First-principles data

crystal & symmetry & theory & remark & result \\
\hline
IrNiCsF₆ & Imma & r2SCAN+U shifted to the HSE06 gap & - & onset of direct absorption at 1 per μm 3.99 eV; theoretical onset above band gap 0.21 eV; onset of direct absorption at 10 per μm 4.49 eV; direct absorption at 589 nm 0.00 per μm; efficiency of an ideal solar cell 0.5 μm thick by direct absorption 0.0 % \\
Rh₃RuZr₄ & P4/mmm & DFT (r2SCAN) & - & absorption of a small sphere in water (400 to 700 nm) 15 μm²/μm³; absorption of a small sphere in water (700 to 1350 nm) 6.9 μm²/μm³ \\
Ti2Au3Zn & P-3m1 & DFT (r2SCAN) & - & mean Bader charge (Ti) 1.44 e; mean Bader charge (Au) -1.12 e; mean Bader charge (Zn) 0.49 e \\
Ba₂RbP₅O₁₅ & Pc & DFT (r2SCAN) & - & mean Bader basin volume (Rb) 26.6 Å³; mean Bader basin volume (Ba) 25.0 Å³; mean Bader basin volume (P) 2.9 Å³; mean Bader basin volume (O) 17.0 Å³ \\
PtPdLa & Imma & DFT (r2SCAN) & - & electrons per atom (filled shells, La 5d) 2.1; band centre from the Fermi level (filled shells, La 5d) -3.12 eV; electrons per atom (filled shells, La 4f) 0.2; band centre from the Fermi level (filled shells, La 4f) -2.52 eV; electrons per atom (filled shells, Pd 4d) 9.2; band centre from the Fermi level (filled shells, Pd 4d) -3.27 eV \\
PaTlOBr₄ & C2/m & r2SCAN+rVV10 & - & electrons per atom (filled shells, Pa 5f) 1.6; band centre from the valence band top (filled shells, Pa 5f) -1.89 eV; electrons per atom (filled shells, O 2p) 4.4; band centre from the valence band top (filled shells, O 2p) -3.40 eV; electrons per atom (filled shells, Br 4p) 5.2; band centre from the valence band top (filled shells, Br 4p) -1.30 eV \\
Ir₂BaO₆ & P3̄1m & GW (G0W0@HSE06) & - & theoretical band gap 1.6 eV \\
C₁₂H₁₁NO₂S₂ & P1̄ & r2SCAN+rVV10 & - & electron mass (at 11° from a) 1.6 m_e; electron mass (at 9° from [011]) 6.8 m_e; electron mass (at 23° from the normal to the ac plane) 14 m_e \\
Rh2ZrAl & I4/mmm & DFT (r2SCAN) & - & electrons per atom (filled shells, Rh 4d) 8.3; band centre from the Fermi level (filled shells, Rh 4d) -3.22 eV; electrons per atom (filled shells, Zr 4d) 2.9; band centre from the Fermi level (filled shells, Zr 4d) -3.41 eV; electrons per atom (filled shells, Al 3p) 2.2; band centre from the Fermi level (filled shells, Al 3p) -3.66 eV \\
RbS₃ & P1̄ & r2SCAN+rVV10 shifted to the HSE06 gap & - & refractive index at 589 nm (at 57° from b) 1.71; refractive index at 589 nm (at 33° from b) 1.87; refractive index at 589 nm (at 28° from c) 2.58 \\
GaY₂Ge & Amm2 & DFT (r2SCAN) & - & log moment slope with log volume -0.46; hydrostatic bulk modulus 79.7 GPa \\
GaZn₂Ir₅B₂ & P4/mbm & DFT (r2SCAN) & - & interband ε2 (3 eV) 13; interband ε2 (5 eV) 10 \\
VCo4Pt & P6/mmm & DFT (r2SCAN) & - & mean Bader basin volume (V) 9.4 Å³; mean Bader basin volume (Co) 11.2 Å³; mean Bader basin volume (Pt) 18.0 Å³ \\
Sr4Pd5P5 & Cmcm & DFT (r2SCAN) & - & shear modulus 42.9 GPa; Young's modulus 111 GPa; Poisson ratio 0.30; density 6.07 g/cm³; hydrostatic bulk modulus 88.5 GPa; universal anisotropy index 0.15 \\
Ag₃Sr₄Ge & Pmm2 & DFT (r2SCAN) & - & elastic constant (C11) 44.6 GPa; elastic constant (C12) 20.4 GPa; elastic constant (C13) 24.7 GPa; elastic constant (C22) 60.0 GPa; elastic constant (C23) 23.3 GPa; elastic constant (C33) 46.8 GPa \\
IrCo₂Hf & P4/mmm & DFT (r2SCAN) & - & electrons per atom (filled shells, Hf 5d) 3.2; band centre from the Fermi level (filled shells, Hf 5d) -3.23 eV; electrons per atom (filled shells, Co 3d) 7.8; band centre from the Fermi level (filled shells, Co 3d) -2.09 eV; electrons per atom (filled shells, Ir 5d) 8.1; band centre from the Fermi level (filled shells, Ir 5d) -3.08 eV \\
CdLuRbSe₃ & Cmcm & r2SCAN+rVV10 & - & mean electron effective mass 0.28 m_e \\
Zn₂AuCa₂As₃ & P6₃/mmc & DFT (r2SCAN) & - & permittivity at 633 nm (ε1) 16; permittivity at 633 nm (ε2) 2.9 \\
Li3Y3TiS8 & R-3m & hybrid DFT (HSE06) & - & theoretical least direct gap 2.14 eV; theoretical band gap with spin-orbit coupling 2.11 eV \\
CH6N2 & P21/c & r2SCAN+rVV10 shifted to the HSE06 gap & - & onset of direct absorption at 1 per μm 6.52 eV; theoretical onset above band gap 1.12 eV; onset of direct absorption at 10 per μm 7.30 eV; direct absorption at 589 nm 0.00 per μm; efficiency of an ideal solar cell 0.5 μm thick by direct absorption 0.0 % \\
C₄H₁₂Cu₃Mo₂N₂O₁₀ & P1̄ & r2SCAN+U+rVV10 & - & electrons per atom (filled shells, Mo 4d) 3.4; band centre from the valence band top (filled shells, Mo 4d) -5.00 eV; electrons per atom (filled shells, C 2p) 2.9; band centre from the valence band top (filled shells, C 2p) -5.61 eV; electrons per atom (filled shells, O 2p) 4.9; band centre from the valence band top (filled shells, O 2p) -3.74 eV \\
NpCr₂Ba₃O₉ & P3̄m1 & r2SCAN+U & - & volume 14 Å³/atom \\
Ag₂Y₅ & C2/c & DFT (r2SCAN) & - & formation energy -0.1 eV/atom \\
Ta₃S₄ & C2/m & DFT (r2SCAN) & - & elastic constant (C11) 200 GPa; elastic constant (C12) 73.3 GPa; elastic constant (C13) 87.3 GPa; elastic constant (C22) 194 GPa; elastic constant (C23) 85.6 GPa; elastic constant (C33) 241 GPa \\
CrCoIr2 & Pmm2 & DFT (r2SCAN) & - & absorption of a small sphere in water (400 to 700 nm) 8.1 μm²/μm³; absorption of a small sphere in water (700 to 1350 nm) 3.0 μm²/μm³ \\
Ir₂RhTi₃ & Cmmm & DFT (r2SCAN) & - & states at Fermi level with spin-orbit coupling 0.99 per eV per atom; cohesive energy with spin-orbit coupling 6.21 eV/atom \\
SnRhCa₂Ge & C2/m & DFT (r2SCAN) & - & formation energy -0.8 eV/atom \\
GaPt₅Mg₂B₂ & P4/mbm & DFT (r2SCAN) & - & interband ε2 (3 eV) 10; interband ε2 (5 eV) 6.6 \\
SrMnHf2N4 & Cmcm & DFT (r2SCAN) & - & states at Fermi level with spin-orbit coupling 0.09 per eV per atom \\
Mg₁₂Ba₂Si₇ & P6̄ & DFT (r2SCAN) & - & electrons per atom (filled shells, Ba 5p) 6.0; band centre from the valence band top (filled shells, Ba 5p) -14.00 eV; electrons per atom (filled shells, Si 3p) 4.5; band centre from the valence band top (filled shells, Si 3p) -2.37 eV \\
Zr₂CTe & P6₃/mmc & DFT (r2SCAN) & metallic, and in good metals electrons carry most of the heat & electronic thermal conductivity by Wiedemann Franz at 300 K 41 W/(m K); bulk over shear modulus 1.47; longitudinal sound speed 6.07 km/s; transverse sound speed 3.62 km/s; mean sound speed 4.01 km/s; Debye temperature 454 K; minimum lattice thermal conductivity 1.1 W/(m K) \\
K3FeTa2O9 & P-3m1 & hybrid DFT (HSE06) & - & theoretical gap of one spin 5.37 eV \\